Computed values

1. Co₄Ni in Immm: DFT (r2SCAN) E_form -0.01 eV/atom
2. ruthenium disulfide in P4₂/mnm: WC E_form -0.50 eV/atom [expt.: RuS2 (Pa-3): formation enthalpy -196.6 kJ/mol, or -0.67923 eV/atom (298 K)]
3. zinc selenide in I4/m: WC (remark: doubtful: it includes the strain energy of another functional's geometry) E_form -0.54 eV/atom [expt.: ZnSe (F-43m): formation enthalpy -163 kJ/mol, or -0.8447 eV/atom (298 K)]
4. Ti₂CAs in P6₃/mmc: RPA@r2SCAN E_form -0.94 eV/atom
5. YSc₂In₃ in P4/mmm: r2SCAN+SOC E_form -0.56 eV/atom
6. LaBiO₂Se in P2₁/m: DFT (r2SCAN) E_form -2.20 eV/atom
7. SrPd₂Al₃ in P6/mmm: DFT (r2SCAN) E_form -0.72 eV/atom
8. Ti₂Nb₂CN₃ in Imm2: DFT (LDA) (remark: doubtful: it includes the strain energy of another functional's geometry) E_form -1.57 eV/atom